We ran DFT (PBE) on monoclinic Al7InGa2As4Sb6 (No. 6) (remark: doubtful: it includes the strain energy of another functional's geometry) and found that its excess enthalpy over a mechanical mixture of Cm In4GaAs2Sb3 and Cm Al4GaAs2Sb3 is 3.400 meV/atom.